Computed values

- trigonal NbMo₂CrN₄ (P3m1, #156): r2SCAN meta-GGA reflectance R at λ = 589 nm 56.84 %, optical constant n at 589 nm 2.613, imaginary refractive index (589 nm) 3.341, optical constant n at 193 nm 2.111, imaginary refractive index (193 nm) 1.636